near-interface Si dangling bond (three O neighbours) with an extra Br, SiO2 on Si(110), 4.3 Å into the a-SiO2 from interface 2 by r²SCAN (remark: one site in one model; the site was built around H, so may be tight; a lower structure may be missing; not checked against measurements) => passivation reaction energy (negative if exothermic) exchanging atoms with Br2 molecules (Fermi level at mid-gap of Si) -2.65 eV, passivation reaction energy (negative if exothermic) from HBr, releasing 1/2 H2 (Fermi level at mid-gap of Si) -2.11 eV